DFT results

At the r2SCAN level, elpasolite Cs2LiYCl6 [Fm-3m] ([110] axis strained by +2%, remaining dimensions unchanged) shows a mean nearest-neighbour distance of 2.845 Å, a shortest Y–neighbor distance in the first coordination shell of 2.639 Å and a first-shell Y bond distance (max.) of 2.642 Å.
At the PBEsol level, Ti4CN [I-4m2] ([100] axis strained by +2%, remaining dimensions unchanged) shows a mean nearest-neighbour distance of 2.057 Å, a shortest Ti–neighbor distance in the first coordination shell of 2.045 Å and a first-shell Ti bond distance (max.) of 2.129 Å.